With r2SCAN, we obtain for the N5 Sc4 Zr1(112) surface (space group I4/mmm) an E_surf of 1.79 J m-2.

Calculations on the (130) surface of SrPdTl2 (space group Cmcm) with r2SCAN yield an E_vac − EF of 3.47 eV.

With PBE0, we obtain for Rb5As2Br2 (space group Cmce) a PBE0 band gap of 1.36 eV.

Calculations on ordered Mg0.5Zn0.5S (space group Pna2_1) with r2SCAN yield a ρ_calc of 3.03 g/cm^3, a formation energy with respect to competing phases of 21 meV/atom and an E_coh of 3.57 eV per atom.

Calculations on defect chalcopyrite CdGa2Se4 (space group I-4) with the study of doping limits (r2SCAN, against HSE06's band edges) yield an n-type doping limit below the conduction band minimum of 0.131 eV and a p-type pinning energy relative to the VBM of 0.64 eV.

Calculations on Li1 Rh2 Si2 (space group P4/mbm) with r2SCAN yield a volume of 13.4 Å^3/atom.

With r2SCAN+rVV10, we obtain for Ir3 Te8 (space group R-3) a volume of 24.5 Å^3/atom.

Calculations on Mg2 Ni1 Sc1 (space group I4/mmm) with r2SCAN yield an enthalpy of formation of -0.19 eV per atom.

Calculations on Gd1 O4 V2 (space group Fddd) with r2SCAN+U+rVV10 yield an elastic shear modulus of 74 GPa and an E of 196 GPa.

Calculations on weberite-type La3TaO7 with the study of doping limits (r2SCAN, against HSE06's band edges) yield a p-type pinning energy relative to the VBM of 1.37 eV.

Calculations on chalcopyrite MgSnP2 with DD-r2SCANH with spin-orbit coupling yield a calculated E_gap of 2.35 eV.

With r2SCAN, we obtain for the Fe1 Ir3(213) surface (space group I4/mmm) an E_surf of 2.67 J m-2.

Experimentally, Al4C3 (R-3m) has a formation enthalpy of -215.8 kJ/mol (298 K). With r2SCAN+rVV10, we obtain for rhombohedral Al4C3 an enthalpy of formation of -0.23 eV per atom.

With r2SCAN+rVV10, we obtain for In2 S1 (space group R-3m) an elastic shear modulus of 15 GPa and an E of 40 GPa.

With an optimally tuned hybrid, we obtain for Al3 N1 O3 (space group R-3m) a calculated E_gap of 7.25 eV.

Calculations on Rh3 Sn1 Te5 (space group P2/m) with r2SCAN yield a volume of 23.6 Å^3/atom.